Calculated properties

1. N2H4* → NH2NH* + H* on Ru(10-15) precovered with 8.9 O/nm², slab cell with a surface area of 1.35 nm²: harmonic transition-state theory on rev-vdW-DF2 (remark: this method missed its lab check on clean surfaces' barriers; the layer rearranges into a higher form than its reference, and a lower one may exist; the search may have missed a lower arrangement of the layer; any barrier to entering the layer is left out) log10(reaction probability per collision from the gas) at 300 °C, site blocking by the layer ignored 0.0
2. H2O* dissociation to OH* + H* on C6H6/Mo(110) with 1.7 C6H6 species/nm², supercell area of 1.75 nm²: harmonic transition-state theory on optB88-vdW//rev-vdW-DF2 (remark: the same calculation in rev-vdW-DF2 missed its lab check on clean surfaces' barriers; any barrier to entering the layer is left out) log10(reaction probability per collision from the gas) at 300 °C, site blocking by the layer ignored -0.2
3. MoI4(ads) → MoI3(ads) + I(ads) on Si-terminated tetragonal MoSi2(112), CH3-precovered at 6.5 nm⁻², supercell area of 1.24 nm²: harmonic transition-state theory on RPBE//rev-vdW-DF2 (remark: the layer has a lower arrangement that the search missed; the barrier may be far too high, as the path may not begin at the reactant's lowest pose; the surface itself rearranges; the layer rearranges into a higher form than its reference, and a lower one may exist; close to its periodic image, so may depend on the cell's size; may include a further rebuilding of the surface; getting through the layer probably has a higher barrier; may be too fast, as any rise to the separated fragments isn't counted) log10(reaction probability per collision from the gas) at 300 °C, site blocking by the layer ignored -40.5
4. reaction Ir(MeCp)(chd)* → Ir(cyclo[CH2CHCHCHCHCH])(MeCp)* + H* on Ir(211) precovered with 7.7 NH per nm², 1.82 nm² cell, chd: 1,3-cyclohexadiene: harmonic transition-state theory on RPBE//rev-vdW-DF2 (remark: the barrier may be far too high, as the path may not begin at the reactant's lowest pose; the barrier may be too low, as DFT didn't follow the whole path; DFT didn't follow the whole path; may be too fast, as any rise to the separated fragments isn't counted) log10(reaction probability per collision from the gas) at 300 °C, site blocking by the layer ignored -30.5